Calculated properties

At the transition-state theory on r2SCAN+rVV10 (no better than guessing on published processes) level, the initial uptake of MoF6 with no inhibitor on Si0.5Ge0.5(100)-(2×1), with one H on each dimer atom versus amorphous Si3N4 with 4.3 NH2 and 4.3 NH per nm² (precursor at 10 Pa) (remark: this method missed its lab check on sticking probabilities; first steps on ideal surfaces, not a film's selectivity; one patch of a glass that a learned potential made; the limits are for a further step that takes 1 s or no time; the slab has a lower form; this approach missed its lab check on selectivity; uptake on H-terminated SiGe may be too high) shows a log10[r_uptake(H-terminated SiGe)/r_uptake(Si3N4)] at 250 °C (lower bound) of -7.9 and an upper limit of log10 uptake-rate selectivity for H-terminated SiGe over Si3N4 at 250 °C of -6.3.